Ta2VC3 (Immm) (-1.5% biaxial strain in the (100) plane) was studied in PET-OMat-S (machine-learned potential), where its volume equals 10.4 Å³/atom.